Calculated properties

r2SCAN-L gives LaPd₄Au (Cmmm) (remark: doubtful: it includes the strain energy of another functional's geometry) an enthalpy of formation of -0.61 eV/atom.

r²SCAN predicts that CaSc2O4 (P21/m) has a CBM effective mass of 1.35 m0.

GW (G0W0@r2SCAN) predicts that Li₂Ba₂ZrS₅ (C2/m) (-0.5% biaxial strain in the (001) plane) has a theoretical direct band gap of 2.709 eV.

BEEF-vdW gives TiMoGe2 (Imm2) an enthalpy of formation of -0.12 eV/atom.

WC predicts that LaPd₂Sb (R3̄m) has a theoretical band gap of 0.00 eV.

AM05 predicts that KSbS₂ (C2/c) (remark: doubtful: it includes the strain energy of another functional's geometry) has an enthalpy of formation of -0.70 eV/atom.

HSE gives KAg3ZrSe4 (P-43m) (+1.6% uniaxial strain along [110], other dimensions held) a lowest zone-centre optic mode frequency (negative when imaginary) of 39.59 cm^-1.

MS1 gives LiFeF4 (Cmmm) (+1.6% uniaxial strain along [100]) a net spin moment of 0.00 μB/atom.

r²SCAN gives Pt₅InAl₄ (P4/mmm) (on the lattice of Rh5InAl4) a density of electronic states g(E) within roughly 0.2 eV on either side of the Fermi level of 0.285 states/eV per atom.

GGA-PBEsol predicts that InGa₂Sb₃ (I4̄m2) (at 2 GPa) has a mean atomic volume of 29.4 Å³/atom.

GGA-PBEsol gives Mg₂CdZnO₄ (Cm) (-0.5% biaxial strain in the (001) plane) (remark: without LO-TO splitting) a highest phonon wavenumber at q = 0 (without LO–TO splitting) of 562 cm^-1.

MS-PBEl predicts that Ti₂RhNi (P4/mmm) (on the lattice of Sc2RhNi) has a density of electronic states g(E) within roughly 0.2 eV on either side of the Fermi level of 1.474 states/eV per atom and a Fermi velocity averaged over the Fermi surface of 2.507 10⁵ m/s.